hexagonal GaN, boron–nitrogen defect pair ($\mathrm{B_{Ga}}$–$\mathrm{N_{i}}$), charge +1, spin 1, about Cs symmetry, nucleus: N with 4 Ga at 1.89 to 1.94 Å, 2.77 Å from the atom with the most spin by PBEsol on HSE06 geometries -> isotropic ¹⁴N hfcc 4.93 MHz, ¹⁴N anisotropic hyperfine constant b (A∥ = a + 2b) 1.40 MHz, ¹⁴N NQCC 0.42 MHz, net spin within the atom's Voronoi cell 0.054 electrons